According to r²SCAN on r²SCAN+rVV10 geometries, a surface Hf atom (bonded to 6 O and H; 1.6 Å below the adsorbate-free surface's top heavy atom) beside the adsorbed product of the step O-Hf(NEtMe)3* → O-HfH(NEtMe)2* + MeN=CHMe (earlier: Hf(NEtMe)4 binds at O-H and loses NEtMe as HNEtMe) on hydroxylated (-111) surface of monoclinic HfO2 with 2.3 terminal and 2.3 bridging OH groups per nm² (adsorption density 0.76 nm⁻²) (remark: the product may have lower forms) has a net Bader charge of the hafnium atom in the ground state of 2.61 e and a final-state Bader charge of Hf, including the core-hole charge of 2.73 e.